Simulation summary

IrCdLi$_2$F$_8$ (Cmmm, #65)
functional: HSE
computed band gap: 2.08 eV

(NH4)2CrCl5·H2O (Pnma)
functional: HSE
computed band gap: 4.11 eV

potassium diselenide (P$\bar{6}$2m, #189)
functional: r2SCAN+rVV10
computed band gap: 1.01 eV

Rb6PbBr8 (R-3)
functional: HSE
computed band gap: 4.93 eV

RbK2AuO2 (Pnnm)
functional: HSE
computed band gap: 3.19 eV

LuSr$_2$SbO$_6$ (C2/m, #12)
functional: r²SCAN
computed band gap: 4.35 eV

Bi$_4$Au$_2$Pd (R$\bar{3}$m, #166)
functional: r2SCAN+rVV10
computed band gap: 0.00 eV

C10H9AuBrNS (P-1)
functional: HSE
computed band gap: 3.90 eV